Simulation summary

1. chalcopyrite magnesium germanium phosphide, uniaxial [001] strain of +2.4%: HISS calculated smallest direct gap 2.565 eV [expt.: unstrained MgGeP2 (sphalerite, F-43m): band gap 2.0 eV]
2. CuSc₃As₂Te₂ in P4̄m2, no. 115: optB88-vdW calculated smallest direct gap 0.899 eV